Task: estimate the r2SCAN with HSE06 band edges result for WRh3 in contact with AlP (110) (remark: this method failed its lab check).
Answer: electron barrier 0.69 eV and hole barrier 1.57 eV